First-principles data

β-trisilicon tetranitride, carbon interstitial, C1 geometry, q = +1 / RPBE at r2SCAN's lattice / minimum C-N bond distance at the defect site: 1.370 Å